S solute at the Σ5 (310)[001] STGB in bcc Mo, interstitial, 3.19 solute atoms per nm² by LAK + Landauer transport (remark: the same calculation in r2SCAN missed its lab check on pure metals' clean boundaries; the solute changed the boundary's structure; may not be converged) => change in specific resistance relative to the clean grain boundary 0.273 fΩ m², AR 0.977 fΩ m², average reflection probability R 53.6 %, areal Landauer conductance 0.5490 ×10¹⁵ S/m²
baddeleyite (ZrO2), zinc at the zirconium position by DD-RSH-CAM => (0/2-) level relative to the valence band maximum 2.08 eV, (0/2-) level's depth below the conduction band minimum 4.21 eV